DFT results

GaCoRuSi (F-43m), neutral Ga antisite on the Co site (Ga_Co), 32-atom supercell, referenced to the pure elements | MACE-MPA-0 (machine-learned potential) | E_form 2.52 eV
Al6Ni3NbTa2 (Cm), neutral missing Al atom (v_Al) (site 4 of 6), 36-atom supercell, referenced to the pure elements | PET-OMAD-S (machine-learned potential) | E_form 2.44 eV
Zn2CdSTe2 (C222), neutral Cu in an interstitial position (Cu_i), 24-atom supercell, referenced to the pure elements | MACE-MPA-0+D3(BJ) (machine-learned potential) | E_form 0.34 eV
Ta5Zr3C8 (C2/m), neutral missing C atom (v_C) (site 3 of 4), 48-atom supercell, referenced to the pure elements | DFT-PBEsol | E_form 0.44 eV
cubic CsCdCl3 (Pm-3m), neutral Cl vacancy, 35-atom cell, from the pure elements | DFT-r2SCAN | E_form 3.18 eV
Ga4ZnAu3La2 (P-4m2), neutral La antisite on the Au site (La_Au) (4-fold site), 30-atom supercell, referenced to the pure elements | r2SCAN+SOC (remark: doubtful: it includes the strain energy of another functional's geometry) | E_form 2.06 eV
Zn3HgCd3S7 (R3m), neutral missing Zn atom (v_Zn) (site 1 of 3), 42-atom supercell, referenced to the pure elements | DFT-PBEsol (remark: doubtful) | E_form 4.02 eV
Co5Ir (Cm), neutral missing Co atom (v_Co) (site 2 of 5), supercell of 36 atoms, under cobalt-rich conditions | DFT-r2SCAN | E_form 1.81 eV
WCoPt (Imm2), neutral W-on-Co antisite, 27-atom cell, from the pure elements | vdW-DF2 (remark: doubtful: it includes the strain energy of another functional's geometry) | E_form 2.38 eV
Mo6W5V (Immm), neutral vanadium antisite on the Mo site (next to 1 V and 7 W), 24-atom supercell, referenced to the pure elements | DFT-r2SCAN | E_form -0.27 eV
Pb2FeLiO6 (R3), neutral Pb antisite on the Fe site (Pb_Fe), 40-atom supercell, referenced to the pure elements | DFT (LDA) (remark: doubtful: it includes the strain energy of another functional's geometry) | E_form 2.59 eV
Li2RhGa (F-43m), neutral Rh-on-Ga antisite, 32-atom cell, from the pure elements | DFT-HSE06 (remark: doubtful: it includes the strain energy of another functional's geometry) | E_form 1.85 eV